DFT results

WC gives the Pt-Cu-Al compound Pt3CuAl2 (P3m1, #156) a density of states within about 0.2 eV of the Fermi level of 0.485 states/eV per atom. r2SCAN+SOC gives the Pd-Cu compound PdCu4 (I4/m, #87) a computed band gap of 0.00 eV. DD-r2SCANH predicts that Cd4SnSiO8 (F-43m, #216) has a computed band gap of 3.11 eV. r2SCAN meta-GGA gives Cu3Pt (R-3m) a density of 12.55 g/cm³, a mean distance to the nearest neighbour of 2.525 Å, a lattice constant a of 8.206 Å, a lattice constant c of 2.626 Å and a mean distance from the Pt site to its 8 nearest neighbours of 2.550 Å. r2SCAN meta-GGA gives Ag4TeS7 (P1, #1) (ε_biax = +3.6% in the (001) plane, all other strains zero) a mean distance to the nearest neighbour of 2.327 Å, a shortest distance from Te to its first shell of neighbours of 2.357 Å and a longest distance from Te to its first shell of neighbours of 2.415 Å. SOGGA11 gives magnesium scandium zirconium oxide (MgSc2ZrO) (P4/mmm, #123) a density of states within about 0.4 eV of the Fermi level of 0.666 states/eV per atom. DFT (PBEsol) predicts that TiNiIrSn (I-4m2) (on the lattice of TiIrRhSn) (remark: doubtful: the average over energy may be far from the value at the Fermi level itself, and can even change the other way) has a density of states within about 0.2 eV of the Fermi level of 0.581 states/eV per atom, a mean Fermi velocity of 1.693 10⁵ m/s and a spin polarisation near the Fermi level of 1.53 %. optB86b-vdW gives the W-Cu-Zn compound W2Cu3Zn (P4/mmm, #123) a formation energy of 0.21 eV/atom.